Cu7Ag in Fm-3m, on the lattice of Pd7Ag / LDA+SOC / bulk modulus: 47 GPa
InAuMn in I4mm / PBEsol / bulk modulus: 92 GPa
CdPt6Sc in P4/mmm, cell parameters taken from ScPt6Zn / SevenNet-l3i5 (machine-learned potential) / bulk modulus: 237 GPa
AlNaSe2 in P-3m1 / SevenNet-0+D3(BJ) (machine-learned potential) / bulk modulus: 55 GPa
Ge4Sn3Se2Te5 in R3m / PET-OMat-S (machine-learned potential) / bulk modulus: 30 GPa
CuMoTi6 in Pmmm / r²SCAN / bulk modulus: 127 GPa
Cd5Hg3S7Se in P3m1 / PET-MAD-S 1.6 (machine-learned potential) / bulk modulus: 56 GPa
SrGa2PtO6 in R-3 / PBEsol / bulk modulus: 113 GPa
YGa3Al2N6 in C222 / PET-OMAD-S (machine-learned potential) / bulk modulus: 169 GPa
FeCrV2 in Fm-3m, cell parameters taken from V2MoFe / MACE-MPA-0 (machine-learned potential) / bulk modulus: 137 GPa
Ba2TiRuO6 in P4/mmm / PBEsol / bulk modulus: 186 GPa
InV4C2As in P-6m2 / PBEsol / bulk modulus: 189 GPa
Al4In2LuY in P4/mmm / HSE12s / bulk modulus: 71 GPa
AlInS2Se in Cmc21 / MACE-MPA-0+D3(BJ) (machine-learned potential) / bulk modulus: 39 GPa
NbLaMg2O6 in C2/m / MACE-MPA-0 (machine-learned potential) / bulk modulus: 119 GPa
CuPt-ordered In2PAs in R3m / PET-MAD-S 1.6 (machine-learned potential) / bulk modulus: 60 GPa
CdLi2GeS4 in I-42m / PET-MAD-S 1.6 (machine-learned potential) / bulk modulus: 44 GPa
ReMn2Ga in Fm-3m / AM05 / bulk modulus: 288 GPa
InRu4Mg5 in P4/mmm / PBEsol / bulk modulus: 90 GPa
Rh2W in I4/mmm / HSE06 / bulk modulus: 296 GPa
Ca2PdH4 in I4/mmm / PET-MAD-S 1.6 (machine-learned potential) / bulk modulus: 47 GPa
PdTiSi in Pnma / r²SCAN / bulk modulus: 178 GPa
CrB-type YGe / r²SCAN / bulk modulus: 84 GPa
MgFe2MnN in P4/mmm / MACE-MPA-0 (machine-learned potential) / bulk modulus: 132 GPa
Sn3Co2 in P-3m1 / SevenNet-0 (machine-learned potential) / bulk modulus: 112 GPa
Ir2Ru4Sc3Hf3 in P4/mmm / PBEsol / bulk modulus: 195 GPa
Pd3AgNb6 in Amm2 / PBEsol / bulk modulus: 190 GPa
Al8P4As3Sb in P3m1 / MACE-MPA-0 (machine-learned potential) / bulk modulus: 83 GPa
Sn3Pb3Se4Te2 in C2/m / PET-OMAD-S (machine-learned potential) / bulk modulus: 47 GPa
InTi7N2 in Fm-3m / HSE06 / bulk modulus: 177 GPa
GaCsSe2 in C2/c / SevenNet-l3i5+D3(BJ) (machine-learned potential) / bulk modulus: 14 GPa
InTi4O3 in P63/mmc / r²SCAN / bulk modulus: 179 GPa